* Zn$_9$Pt$_2$Sr in #141: r²SCAN Sr 4d PDOS at E$_F$ (states/eV/Sr atom) 1.02, Pt 5d PDOS at E$_F$ (states/eV/Pt atom) 0.31, Zn 3d PDOS at E$_F$ (states/eV/Zn atom) 0.010
* RuZnBa$_2$O$_6$ in #225: r²SCAN Ba 5d PDOS at E$_F$ (states/eV/Ba atom) 0.10, Zn 3d PDOS at E$_F$ (states/eV/Zn atom) 0.022, Ru 4d PDOS at E$_F$ (states/eV/Ru atom) 2.35, O 2p PDOS at E$_F$ (states/eV/O atom) 0.61
* Tm2Ru3Ge5 in Ibam: r²SCAN Tm 5d PDOS at E$_F$ (states/eV/Tm atom) 0.12, Ru 4d PDOS at E$_F$ (states/eV/Ru atom) 0.21, Ge 4s PDOS at E$_F$ (states/eV/Ge atom) 0.011, Ge 4p PDOS at E$_F$ (states/eV/Ge atom) 0.087
* NbTa$_2$MnS$_8$ in #25: r²SCAN+rVV10 Mn 3d PDOS at E$_F$ (states/eV/Mn atom) 0.49, Ta 5d PDOS at E$_F$ (states/eV/Ta atom) 0.85, Nb 4d PDOS at E$_F$ (states/eV/Nb atom) 1.44, S 3p PDOS at E$_F$ (states/eV/S atom) 0.14
* Bi$_3$CmRu$_4$O$_{14}$ in #166: r²SCAN Bi 6s PDOS at E$_F$ (states/eV/Bi atom) 0.027, Bi 6p PDOS at E$_F$ (states/eV/Bi atom) 0.067, Fermi-level density of states projected onto Cm 6d orbitals (eV⁻¹ per Cm atom) 0.021, Fermi-level density of states projected onto Cm 5f orbitals (eV⁻¹ per Cm atom) 0.012, Ru 4d PDOS at E$_F$ (states/eV/Ru atom) 0.95, O 2p PDOS at E$_F$ (states/eV/O atom) 0.10
* Au$_6$Mg$_5$Ge in #65: r²SCAN Au 5d PDOS at E$_F$ (states/eV/Au atom) 0.058, Ge 4s PDOS at E$_F$ (states/eV/Ge atom) 0.083, Ge 4p PDOS at E$_F$ (states/eV/Ge atom) 0.50
* MnBa$_3$N$_4$ in #61: r²SCAN Ba 5d PDOS at E$_F$ (states/eV/Ba atom) 0.17, Mn 3d PDOS at E$_F$ (states/eV/Mn atom) 1.51, N 2p PDOS at E$_F$ (states/eV/N atom) 0.38
* Cr$_2$YLaC$_3$ in #8: r²SCAN La 5d PDOS at E$_F$ (states/eV/La atom) 0.47, La 4f PDOS at E$_F$ (states/eV/La atom) 0.064, Y 4d PDOS at E$_F$ (states/eV/Y atom) 0.46, Cr 3d PDOS at E$_F$ (states/eV/Cr atom) 0.98, C 2p PDOS at E$_F$ (states/eV/C atom) 0.090
* RuLa$_3$Ba in #12: r²SCAN Ba 5d PDOS at E$_F$ (states/eV/Ba atom) 1.27, La 5d PDOS at E$_F$ (states/eV/La atom) 1.15, La 4f PDOS at E$_F$ (states/eV/La atom) 0.10, Ru 4d PDOS at E$_F$ (states/eV/Ru atom) 0.30
* Sr3In2Sn in Cmmm: r²SCAN Sr 4d PDOS at E$_F$ (states/eV/Sr atom) 0.18, In 5s PDOS at E$_F$ (states/eV/In atom) 0.047, In 5p PDOS at E$_F$ (states/eV/In atom) 0.32, Sn 5s PDOS at E$_F$ (states/eV/Sn atom) 0.028, Sn 5p PDOS at E$_F$ (states/eV/Sn atom) 0.42
* AlCaSr in #62: r²SCAN Sr 4d PDOS at E$_F$ (states/eV/Sr atom) 0.51, Ca 3d PDOS at E$_F$ (states/eV/Ca atom) 0.41, Al 3p PDOS at E$_F$ (states/eV/Al atom) 1.15
* AlMg$_2$Sr in #63: r²SCAN Sr 4d PDOS at E$_F$ (states/eV/Sr atom) 0.72, Al 3p PDOS at E$_F$ (states/eV/Al atom) 0.74